Calculated properties

Formula  Symmetry  Case  Method  Remark  Result
cubic Ni  Fm3̄m, cubic  interstitial S atom (Sᵢ), ferromagnetic state, most favorable site, S–Ni coordination number 6  RPBE  -  lowest of the three local vibrational mode energies of S (host atoms fixed) 52 meV; ħω_2 of S in the frozen host (ω1 ≤ ω2 ≤ ω3) 52 meV; highest of the three localised-mode energies of sulfur (frozen host) 52 meV
orthorhombic IrSi  Pnma, orthorhombic  Ga diffusing by the vacancy mechanism, at a Si lattice site with a paired Si vacancy, cell axes ordered b < a < c, rich limits bounded by the pure elements or by spontaneously forming vacancies, no competing compounds included  RPBE on r2SCAN geometries  the same calculation in r2SCAN missed its lab check; diffusion in real samples may be far faster  activation energy for diffusion including vacancy formation in the iridium-rich limit 2.85 eV; activation energy for diffusion including vacancy formation in the silicon-rich limit 4.18 eV
conversion of Br₂ and GeH₂(SiH₃)₂ to SiH₃Br and GeH₂Br(SiH₃) in an aqueous medium  -  solutes in molecular (undissociated) form, 1 M in pure water, implicit solvation only  LC-ωPBE-D3(BJ)/SMD//B3LYP-D4  checked against only a few measurements  Gibbs free energy change for the reaction at 25 °C -254.6 kJ mol⁻¹
Mo(C₆H₆)₂ on CH₃-precovered (4.8 nm⁻²) Si-terminated tetragonal MoSi₂(112)  -  surface cell area 1.65 nm²  rev-vdW-DF2  -  q_ads (Bader) 0.23 e; change in surface work function after adsorption -0.87 eV; highest harmonic wavenumber of the adsorbate 3093 cm-1
uncovered, distorted (100) face of TaN in its cubic phase  -  intact adsorbed CoCp2, adsorbed at an areal density of 0.65/nm²  r2SCAN on r2SCAN+rVV10 geometries  the thin slab distorts; the surface is metastable, as it has a lower form; partly dissociated, with a bond stretched by over 18%  WF after adsorption 3.22 eV
amorphous Si₃₆O₇₅H₆ cell representing SiO₂ with one OH per six silicon atoms  -  reaction Si-O + H2S → Si-SH + H-O of one molecule with one Si-O bond, single reaction site picked for a low TS: breaking bond 1.63 Å, first shell of attacked Si 4 O, first shell of leaving O 2 Si, angle at leaving atom 136°  r2SCAN on r2SCAN+rVV10 geometries  not checked against measurements; the glass is a bond-switching model  relative energy ΔE of the reactant complex (free gas + empty glass = 0) -0.11 eV
hydroxylated α-Al2O3(0001), with 15.3 bridging OH per nm²  -  band of the O-H stretch of hydrogen-bonded OH bonded to two Al (the highest in wavenumber of 4 such; one mode per cell) at the reacting site after the step O-H* + (O)2HfCl2* → (O)3HfCl* + HCl (earlier: HfCl4 binds at O-H and loses Cl as HCl, then the grafted group loses Cl as HCl to another O-H), 1.4 nm² cell  r2SCAN+rVV10  such values missed their lab check in r2SCAN+rVV10; the product may have lower forms; rough for a hydrogen-bonded group  anharmonicity-corrected wavenumber (Morse model) 3639 cm-1
tetragonal SrTiO3  I4/mcm  Ag on Ti's site, net spin 0 μB at charge +1 and 1 μB at charge 0  DD-r2SCAN  the same atoms are lower as another defect; one charge is never the lowest (negative U); depends on the cell's size; may include a distortion of the host itself; such values missed their lab check  vertical emission energy for radiative electron capture at charge state +1 1.49 eV; vertical photoionization energy for electron emission from charge state 0 3.61 eV; vertical transition energy for radiative hole capture, initial charge state 0 0.14 eV; E_opt (vertical), hole photoionization to the valence band from charge +1 2.26 eV
(101) surface of α-cristobalite SiO₂ with 4.9 Q³ silanols/nm²  -  gain peak (mostly the O-H stretch of hydrogen-bonded OH bonded to Si) in the infrared difference spectrum (after less before, reacting groups only, field normal to the surface, 20 cm-1 line width) of the step O-HfI3* + NH3 → O-HfI2(NH2)* + HI (earlier: HfI4 binds at O-H and loses I as HI), cell area 1.6 nm²  r2SCAN+rVV10  not checked against measurements; the product may have lower forms  increase in infrared intensity per cell (equivalent single line of the same height) 310 km/mol
first transition state, in aqueous solution, for Si-C bond cleavage in the low-k SiOCH model cluster Si(OH)₃-CH₃ by HF  -  6 further explicit waters, etchant at 1 mol/L, associative path; at this point: Si-F forms and H transfer  ωB97M-V/SMD//B3LYP-D4  -  Si-C WBO (bond to leaving group) 0.80; IAO net charge q(Si) of the central atom 1.80 e; IAO atomic charge on the departing C atom -0.92 e; WBI of the forming Si–F bond 0.23
a free-standing (011) film of 8 cation layers cut from polar orthorhombic (Pca21) ZrO2  -  polar axis c, 1×2 cell, with 1 × (F⁻ added on the positive face and O replaced by F on the negative face) per 76 Å² cell  r2SCAN+rVV10  not checked against measurements; includes the effect of the field from its faces' net charge; it may have no barrier to the lower form; only metastable  relative energy (vs. this slab's lowest-energy structure found) 1 meV per cation
wurtzite AlN  -  Ir on the Al site (IrAl), charge +1, spin 1/2, about C1 symmetry, nucleus: N with 3 Al at 1.87 to 1.92 Å and 1 Ir at 1.97 Å, 1.97 Å from the atom with the most spin  r2SCAN on HSE06 geometries  -  Voronoi atomic spin population ρ 0.115 electrons
N diffusion toward the bulk at the Si-terminated (111) surface of C54 TiSi₂  -  axes a < b < c, 1.5 N atoms/nm², from its most stable site up to 2.15 Å deep to that 2.15 to 4.3 Å deep  r2SCAN+rVV10 on rescaled rev-vdW-DF2 geometries  not checked against measurements; the clean surface is partly reconstructed; not the effective barrier, as the route passes a lower minimum that would trap the atom  transition-state energy relative to the initial state, excluding zero-point energy 1.37 eV
amorphous Si₃N₄ bearing fluorine and NH in a rearranged geometry  -  one impact of a neutral 15 eV Ar atom, at the instant of maximum force on the projectile, normal incidence onto a 0 K slab, aimed 0.1 Å from the highest Si, flight line 0.69 Å from F (0.6 Å above the top) and 0.10 Å from Si (0.8 Å below the top)  r2SCAN molecular dynamics  one trajectory, not a mean; a learned potential made the glass  force acting on the projectile 16.9 eV/Å; projectile–F nearest-neighbor distance 1.74 Å; projectile depth coordinate measured from the host's highest atom (positive into the solid) -1.98 Å; projectile KE 7.86 eV
2H-MoS₂  P6₃/mmc, hexagonal  O-Nb pair (OS–NbMo), 2H polytype, at the measured lattice, charge -1, Cs symmetry, atom: the defect's O, with 2 Mo and 1 Nb as neighbours  r²SCAN  -  highest local vibrational mode (LVM) frequency with only this atom allowed to move 516 cm-1; middle principal Einstein frequency of the atom with the rest of the lattice held fixed 468 cm-1; lowest principal Einstein frequency of the atom with the rest of the lattice held fixed 465 cm-1
Ru(0001), with a full layer of H in fcc hollows  -  N atom (in C12H33HfN4, which has no bond to the surface; bonded to H, 2 C and Hf) of reacted Hf(NEtMe)4 (turned into C12H33HfN4 (with H from the slab, with no bond to the surface)), coverage 0.63 per nm²  RPBE ΔSCF on r2SCAN+rVV10 geometries  not checked against measurements; other products may be lower; the hole is probably overscreened in this small cell  core-level N 1s binding-energy shift (relative to N bonded to 2 C and Hf in gaseous Hf(NEtMe)4, after adding the adsorbate-free surface's work function) 2.69 eV
As₂Se₃ (amorphous)  -  one NH3 molecule, min.-energy site, 1 cell, d(center–nearest atom) = 1.93 Å in pristine glass, min. contact d(N···As) = 2.05 Å  r2SCAN on r2SCAN+rVV10 geometries  not checked against measurements; a learned potential made the glass; bonds of the glass change  solution energy (relative to the free gas, negative if bound) -0.49 eV
clean rutile TiO₂(110)  -  reaction H2S → SH* + H* (dissociative adsorption), 1.15 nm² surface cell  r2SCAN+rVV10  sensitive to the slab's thickness  d_H-O (new bond, final state) 0.98 Å; d_S-Ti (new bond, final state) 2.36 Å
amorphous oxide with a metal composition of In:Ga:Zn = 1:4:1  -  In atom (neighbours O at 2.05, 2.08, 2.12, 2.19 and 2.26 Å; nearest metal Zn at 3.04 Å; 2.79 Å from the defect) at an O vacancy (charge +2; the missing O was bonded to 2 In and 1 Ga; nearest metals In at 2.3 Å, Ga at 2.7 Å, In at 2.8 Å, Ga at 3.1 Å and Ga at 3.3 Å)  HSE06 ΔSCF on r2SCAN geometries  not checked against measurements; a learned potential made the glass; without the cell's charged background, about 0.2 eV higher per unit of positive charge  indium 3d core-level binding energy minus its mean value in the film without defects -0.08 eV
rutile SnO₂  -  N-F pair (NO–FO), charge 0, C2v symmetry, local vibrational mode: the highest of 3  r²SCAN  its lab check passed, but had no case like this; may lie within the host's longitudinal optical band  harmonic frequency ω 818 cm-1; harmonic vibrational frequency with the defect's ¹⁴N replaced by ¹⁵N 796 cm-1
Si(110) with a single hydrogen atom chemisorbed on each first-layer silicon atom  -  etch step (*Si)(*SiH)2SiH + F2(g) → (*Si)(*SiH)SiHF + *SiHF (F2 breaking the Si-Si chain bond), 1.25 nm² surface cell  RPBE//r2SCAN+rVV10  not checked against measurements; the molecule's second half may instead land elsewhere or escape  ΔE (separated reactants → product) -5.83 eV
a-InGaZnO₄  -  Ga atom (bonded to 4 O; to 5 O without the defect; 2.43 Å from the defect) at an O vacancy (charge +2; the missing O was bonded to 2 Ga and 1 Zn; nearest metals Zn at 2.1 Å, Ga at 2.4 Å, Zn at 2.9 Å, Ga at 2.9 Å and In at 3.1 Å)  r²SCAN  not checked against measurements; a learned potential made the glass; without the cell's charged background, about 0.2 eV higher per unit of positive charge; with the core hole its sign may differ  initial-state ΔBE(Ga 1s) vs. the Ga mean in the defect-free film 0.24 eV; initial-state gallium 1s core-electron binding energy minus that of the same atom without the defect 0.14 eV
amorphous oxide with a metal composition of In:Ga:Zn = 1:1:2  -  Zn atom (with a share of the trapped electrons; neighbours O at 1.96, 1.96 and 2.19 Å; nearest metal Ga at 2.51 Å; 1.58 Å from the defect) at an O vacancy holding one H (charge -1; as H on metal; the missing O was bonded to 1 Ga and 2 Zn; nearest metals Zn at 1.6 Å, Ga at 1.7 Å, Zn at 2.1 Å, Zn at 3.2 Å and Ga at 3.3 Å)  LAK ΔSCF on r2SCAN geometries  not checked against measurements; a learned potential made the glass; it may ionize in a larger cell; metals trap two of the electrons, and in HSE06 such forms are almost never as stable as charge +1; without the cell's charged background, about 0.2 eV higher per unit of positive charge  zinc 2p core-level binding energy minus its mean value in the film without defects -0.48 eV
the first intermediate in the aqueous cleavage of the Sc-N bond of Sc(OH)F(H2O)-NHSc(OH)2(H2O) (a cluster model of ScN) by HF2⁻  -  3 further explicit waters, etchant at 1 mol/L, a path on which the metal first binds the new group; at this point: with the bond whole and a new group other than water on the metal  B3LYP-D4/C-PCM  -  Sc–N distance to the leaving group 2.262 Å